Calculated properties

a-InGaZnO4 (cooling rate 3 K/ps), O atom (bonded to 2 In and 2 Zn at 1.97 to 2.16 Å), defect-free quenched configuration #4 by DFT (r2SCAN) (remark: such values missed their lab check; a learned potential made the glass) => NQCC C_Q for ¹⁷O -1.45 MHz, η (EFG) 0.13
gas-phase reaction Nb(OiPr)5 → Nb(OH)(OiPr)4 + propene by transition-state theory on ωB97M-V//PBE0-D3(BJ) (remark: not checked against measurements) => log10 of the high-pressure-limit rate constant in s⁻¹ at 200 °C -11.7, log10 of the high-pressure-limit rate constant in s⁻¹ at 300 °C -7.3, log10 of the high-pressure-limit rate constant in s⁻¹ at 400 °C -4.2
Cl-atom loss on electron ionization of gaseous TaCl4(OAc) (products: TaCl3(OAc)⁺ + Cl + 2 e⁻) by B2GP-PLYP-D3(BJ)//ωB97X-D3(BJ) (remark: not checked against measurements) => minimum energy thermochemically required for the reaction at 0 K 10.58 eV
monoclinic ZrO2 [#14], N_i, charge -2, spin 1/2, about C1 symmetry, nucleus: N with 3 Zr at 2.12 to 2.18 Å and 2 O at 2.20 to 2.42 Å, part of the defect and with the most spin by hybrid DFT (HSE06) (remark: this charge is never the stable one) => isotropic part of the nitrogen-14 hyperfine tensor 20.3 MHz, ¹⁴N anisotropic hyperfine constant b (A∥ = a + 2b) 34.6 MHz, e²Qq/h (¹⁴N) 5.00 MHz, quadrupole asymmetry parameter 0.22, Voronoi atomic spin population ρ 0.750 electrons, integrated s spin density inside the atomic PAW sphere 0.017 electrons
clean (110)-oriented NiAl surface, C atom (bonded to H, N and C; one of 2 alike) of intact adsorbed pyridine, adsorption density 1.08 nm⁻² by r2SCAN ΔSCF on r2SCAN+rVV10 geometries (remark: its lab check passed, but had no case like this) => C 1s binding energy (referenced to the Fermi level, calibrated to one measured line) 285.33 eV
180° domain wall of (010) orientation in HfO2 in its polar orthorhombic Pca2_1 structure, with the tetragonal pattern kept and the polar layers in register by r2SCAN+rVV10 (remark: not checked against measurements) => domain wall formation energy (DWE) 420.1 mJ/m², barrier for the whole wall to move one step, with oxygen staying in its cation tetrahedron 80.1 mJ/m², critical electric field for barrier-free sideways motion of the whole domain boundary at 0 K, with no O leaving its cation tetrahedron 4.8 MV/cm, difference in polarization between the two sides of the wall, O staying in its cation tetrahedron 108.0 μC/cm2, expansion perpendicular to the domain wall 9 pm
Ru(0001)-p(2×2)-O (θ = 1/4, hcp sites), C atom (in C4F5; bonded to F and 2 C, and to Ru of the surface; one of 2 alike) of reacted hexafluorobutadiene (split into F (on Ru) and C4F5 (on O and Ru)), adsorption density 0.99 nm⁻² by r2SCAN on r2SCAN+rVV10 geometries (remark: other products may be lower) => C Bader charge (ground state) 0.47 e, QTAIM charge of C in the presence of the core hole, including the hole's charge -0.39 e, screening electrons gained by the adsorbate with the core hole (Bader count, which overstates charge transfer) 0.92, difference between the highest and lowest initial-state C 1s shifts of like atoms 0.18 eV
reaction 1/2 [RhCl(CO)2]2(g) + 1/4 Si2H6(g) → Rh(s) + 1/2 SiCl2(g) + 2 CO(g) + 3/4 H2(g) by rev-vdW-DF2 (remark: this method missed its lab check, putting depositions too far uphill) => electronic contribution to the reaction energy 1.47 eV, thermodynamic driving force as ΔG of reaction at 200 °C, each gas at 1 bar -0.33 eV, thermodynamic driving force as ΔG of reaction at 300 °C, each gas at 1 bar -0.67 eV, thermodynamic driving force as ΔG of reaction at 400 °C, each gas at 1 bar -1.00 eV
β-Si3N4 [P63/m], interstitial Fe, net spin 4 μB at charge +2 and 3 μB at charge +1 by HISS (remark: such values missed their lab check) => lattice relaxation energy in charge state +2, starting from the relaxed structure of charge state +1 0.64 eV, SHR in charge state +2, from the geometry of charge state +1 7.2, effective phonon energy ħΩ in charge state +2, along the +2/+1 configuration coordinate 78 meV, lattice relaxation energy in charge state +1, starting from the relaxed structure of charge state +2 0.63 eV, SHR in charge state +1, from the geometry of charge state +2 7.2, effective phonon energy ħΩ in charge state +1, along the +2/+1 configuration coordinate 76 meV
MoO(CH3)Cl2* → MoOCl2* + CH3* on Mo(110) by rev-vdW-DF2 (remark: the barrier may be far too high, as the path may not begin at the reactant's lowest pose; further bonds break past the saddle) => r(Mo···C) of the scissile bond in the transition structure 2.44 Å, imaginary frequency of the transition state (magnitude, rigid slab) 12 cm^-1, net QTAIM charge on the adsorbate in the transition state -1.96 e, change in forward activation energy on including zero-point energy -0.03 eV
(2×1)-reconstructed Si(100) surface with each dimer capped by one NH2 and one H and all NH2 on the same side of the row, band of the wag of NH2 bonded to Si (mixed with the Si-N stretch of NH2 bonded to Si; 4 modes per cell) at the reacting site before the step N-H* + HfCl4 → N-HfCl3* + HCl, cell covering 1.2 square nanometres by DFT-PBEsol (remark: not checked against measurements) => IR intensity per cell with the field normal to the surface 210 km/mol
alpha-Al2O3, H_O, 1×10²⁰ cm⁻³ defects in the -1 charge state, H displaced on relaxation into an interstitial–vacancy-like pair, without phonon–carrier scattering by HSE06 (partly with r2SCAN force constants) + T-matrix and Boltzmann transport (remark: the same calculation in r2SCAN missed its lab check on dopants that give free carriers) => mean phonon-defect scattering rate τ⁻¹ at 2 THz from the mass perturbation VM alone 0.021 ns⁻¹, mean phonon-defect scattering rate τ⁻¹ at 3 THz from the mass perturbation VM alone 0.098 ns⁻¹, mean phonon-defect scattering rate τ⁻¹ at 4 THz from the mass perturbation VM alone 0.29 ns⁻¹, mean phonon-defect scattering rate τ⁻¹ at 6 THz from the mass perturbation VM alone 1.2 ns⁻¹, mean phonon-defect scattering rate τ⁻¹ at 8 THz from the mass perturbation VM alone 2.4 ns⁻¹, mean phonon-defect scattering rate τ⁻¹ at 12 THz from the mass perturbation VM alone 12 ns⁻¹
substitutional W at one S site next to a vacant S site in the same S plane of freestanding single-layer 2H-WS2 by r2SCAN+rVV10 (remark: not checked against measurements) => E^f[X⁰] with bcc W and α-S as reference states 9.18 eV, neutral defect formation energy (W-rich) 6.63 eV, neutral defect formation energy (S-rich) 11.73 eV
Y-doped anatase TiO2 with 2 Y substituting for Ti and 1 oxygen vacancy per 8 formula units, relaxed to zero stress, lowest-energy configuration sampled, SG P1 by r2SCAN+rVV10 (remark: not checked against measurements; the anatase cell is probably only metastable; the anatase cell is partly reconstructed) => O contribution to the valence band maximum 0.91, Ti contribution to the valence band maximum 0.07, relative contribution of Ti orbitals to the CB edge 0.95, relative contribution of O orbitals to the CB edge 0.05
amorphous In-Ga-Zn oxide (In:Ga:Zn = 3:1:2), O atom (bonded to 1 In and 2 Ga at 1.82 to 2.17 Å), defect-free, quenched sample 5 by r2SCAN with semicore states (remark: such values missed their lab check; a learned potential made the glass) => NQCC C_Q for ¹⁷O 5.22 MHz
α-cristobalite SiO2(101) surface with a single-silanol density of 4.9 nm⁻², reaction O-SiMe3* + O3 → O-SiMe2(CH2-OOOH)* (oxidant's insertion; following O-H* + SiMe3(NMe2) → O-SiMe3* + HNMe2; the grafted Si is bonded to one O of the surface), cell cross-section 1.63 nm² parallel to the surface by transition-state theory on RPBE//r2SCAN+rVV10 (remark: not checked against measurements; a spin crossing wasn't calculated; one determinant describes ozone poorly) => decadic logarithm of the rate per available site in 1/s, from the gas phase over the barrier, at 1 Torr and 100 °C -9.0, decadic logarithm of the rate per available site in 1/s, from the gas phase over the barrier, at 1 Torr and 200 °C -6.6, decadic logarithm of the rate per available site in 1/s, from the gas phase over the barrier, at 1 Torr and 300 °C -4.9, decadic logarithm of the rate per available site in 1/s, from the gas phase over the barrier, at 1 Torr and 400 °C -3.8
InAs (space group F-43m) doped with 6.6×10²⁰ cm⁻³ Te occupying 3.7% of the As sublattice, periodic dopant array, charge state q = 0, cell fixed to the undoped r2SCAN+rVV10 lattice, no SOC by LAK on r2SCAN geometries (remark: the same calculation in HSE06 missed its lab check) => Burstein–Moss shift of the undoped host at the same electron concentration in the rigid-band approximation 1.333 eV, m*e,opt of the undoped host in the RBA at matched carrier density 0.253 m_0, bare plasma frequency ωp of the pristine host under rigid-band n-type doping to the same carrier density 1.89 eV
gaseous BFI, name: fluoroiodoboron by ωB97X-D3(BJ) => charge on the B atom from Hirshfeld population analysis (HPA) 0.14 e, charge on the F atom from Hirshfeld population analysis (HPA) -0.11 e, charge on the I atom from Hirshfeld population analysis (HPA) -0.02 e, Hirshfeld spin population on the B atom 0.71, Hirshfeld spin population on the F atom 0.08, Hirshfeld spin population on the I atom 0.21
Si–H cleavage reaction of Si(OH)3-H with OH⁻ in water, explicit solvation by 3 further H2O, 1 mol dm⁻³ etchant, by an associative mechanism by ωB97M-V/SMD//B3LYP-D4 (remark: this method missed its lab check) => ΔG of the reactant complex vs. separated reactants (25 °C) -8.5 kJ mol⁻¹, Gibbs free energy of the first transition state (Si-O bond formation) relative to the separated reactants at 25 °C 37.6 kJ mol⁻¹, G_rel of the 1st intermediate (adduct, T = 25 °C, referenced to separated reactants) 10.7 kJ mol⁻¹, Gibbs free energy change ΔG on going from the separated reactants to the second TS (Si–H scission) at 25 °C 41.3 kJ mol⁻¹, ΔG of the second intermediate vs. separated reactants (bond broken, new group bound to the center, 25 °C) 4.7 kJ mol⁻¹, free energy of the H-transfer transition state TS3 relative to the isolated reactants at 25 °C 7.1 kJ mol⁻¹
bare W(110) slab, reaction Mo(cht)(CO)3 → Mo(cht)(CO)2* + CO* (Mo(cht)(CO)3 = tricarbonyl(cycloheptatriene)molybdenum) at a full inhibitor layer of trimethoxy(propyl)silane (bound by Si(nPr)(OMe)3 → SiC5H13O2* + CH2O* + ½ H2; 2.0 per nm²), supercell area 1.48 nm², p_gas = 10 Pa by transition-state theory on r2SCAN+rVV10 (remark: not checked against measurements; from a constrained structure, not a true saddle; the inhibitors move aside, over an unknown barrier; the product can fall back, so it assumes a further step that takes 1 s; with estimated vibrations) => base-10 logarithm of the per-site net rate in s⁻¹ at 150 °C, assuming no competing reactions -5.5, base-10 logarithm of the per-site net rate in s⁻¹ at 250 °C, assuming no competing reactions -6.4, base-10 logarithm of the per-site net rate in s⁻¹ at 350 °C, assuming no competing reactions -8.3
β-Ga2O3 [#12], Cr_Ga, 4-fold O-coordinated Ga site, mean distance 1.84 Å, total magnetic moment 0 μB for q = +3 and 1 μB for q = +2 by HISS (remark: such values missed their lab check) => emission linewidth at 0 K for electron capture by the +3 charge state 0.60 eV
loss of one H atom from adsorbed CH2CHCC to the Cu(111) surface, leaving CHCHCC* and H* by optB88-vdW//rev-vdW-DF2 (remark: not checked against measurements) => ΔrE for separately adsorbed species 0.68 eV
4H-SiC, H_i–C_i center, 4H phase, q = -1, C lattice site with 4 C–Si distances of 1.88–1.90 Å by DFT (r2SCAN) (remark: such values missed their lab check; the frozen core may make Si's shifts 10 to 20% too large) => initial-state ΔBE(Si 2p) vs. defect-free crystal (single atom at r = 3.3 Å from defect center) -0.92 eV, initial-state ΔBE(Si 2p) vs. defect-free crystal (single atom at r = 4.1 Å from defect center) -0.63 eV
CoSi2 [Fm-3m], fluorite-type structure, in compression along [100], other stresses relaxed by RPBE => compressive load per unit instantaneous area at 0.8% axial shortening 0.96 GPa, compressive load per unit instantaneous area at 2% axial shortening 2.58 GPa, compressive load per unit instantaneous area at 4% axial shortening 5.76 GPa, compressive load per unit instantaneous area at 6% axial shortening 9.74 GPa, compressive load per unit instantaneous area at 8% axial shortening 14.7 GPa, compressive load per unit instantaneous area at 10% axial shortening 20.7 GPa
inward diffusion of O at the Ni/Si-terminated NiSi(111) surface, axes b < a < c, the most weakly bound atom of an adsorbed layer of 5.2 O atoms/nm² (4 per cell), with the others left on the surface, from its most stable site up to 2.15 Å deep to that 2.15 to 4.3 Å deep by r2SCAN+rVV10 on rescaled rev-vdW-DF2 geometries (remark: not checked against measurements; the layer reconstructs the surface, and other reconstructions may be lower; a lower route may have been missed) => overall activation energy (no ZPE) 2.05 eV
gaseous methoxo(methyl)bis(methylcyclopentadienyl)zirconium (Zr(MeCp)2Me(OMe)), Zr atom (bonded to O and 11 C), free molecule by r2SCAN+rVV10 => bond distance R(Zr–O) 1.95 Å, min. Zr-C bond distance 2.29 Å, longest Zr–C bond length 2.58 Å
clean Ge(001)-(2×1) surface, reaction BH3(g) → BH2* + H* (dissociative adsorption; BH2 goes to the Ge atom and H to the Si atom) at the two atoms of one dimer (bare Ge and bare Si), cell cross-section 2.56 nm² parallel to the surface by r2SCAN+rVV10 (remark: other bonds change too) => B-Ge bond length of the newly formed bond in the product 1.99 Å, H-Si bond length of the newly formed bond in the product 1.50 Å